According to r2SCAN, Ni on Mo's site in Mo3Si in Pm-3n has a Bader charge on Ni of -0.19 e, a Ni magnetic moment of 0 Bohr magnetons, an Ω_rel of -3.3 Å^3, a shortest Ni-Mo interatomic distance of 2.43 Å and a shortest Ni-Si interatomic distance of 2.66 Å.

According to r2SCAN, Ni on Zr's site in ZrSi2 in Cmcm has a Bader charge on Ni of -0.53 e, a Ni magnetic moment of 0 Bohr magnetons, an Ω_rel of -4.3 Å^3 and a shortest Ni-Si interatomic distance of 2.26 Å.

At the r2SCAN level, the point defect Ni_Si in titanium silicide (TiSi2) in Cmcm, #63 (the lowest of the inequivalent sites) shows a Bader charge on Ni of -0.54 e, a Ni magnetic moment of 0 Bohr magnetons, an Ω_rel of -4.1 Å^3, a shortest Ni-Si interatomic distance of 2.38 Å and a shortest Ni-Ti interatomic distance of 2.69 Å.

According to r2SCAN, vacancy-mediated Ni diffusion in Ag in Fm-3m, #225 (on Ag's site, paired with a vacancy of Ag) has a Bader charge on Ni at the saddle point of 0.21 e, a m_Ni at the TS of 1.04 Bohr magnetons, a saddle-point relaxation volume of -7.4 Å^3 and a shortest Ni-Ag interatomic distance at the saddle point of 2.58 Å.

According to r2SCAN, vacancy-mediated Ni diffusion in vanadium nitride (VN) in P-6m2, #187 (on V's site, paired with a vacancy of V) has a Bader charge on Ni at the saddle point of 0.59 e, a m_Ni at the TS of 0.6 Bohr magnetons, a saddle-point relaxation volume of 0.6 Å^3, a shortest Ni-N interatomic distance at the saddle point of 1.95 Å and a shortest Ni-V interatomic distance at the saddle point of 2.35 Å.